DFT results

1. orthorhombic-phase Hf0.5Zr0.5O2 with TiN(111) top and bottom electrodes, Ti atom (bonded to 3 N at 2.09 to 2.13 Å and 2 O at 2.11 to 2.27 Å; bonded to the added O; in the electrode's outer plane that the polarization points towards) at interstitial O (1.4 Å outside the electrode's outer plane that the polarization points towards) in a stack: r²SCAN ΔSCF (remark: atoms' shifts narrowly missed their lab check; one small model of the interface; the stack's own moments are left out) change in the same atom's Ti 2p binding energy on introducing the defect 0.20 eV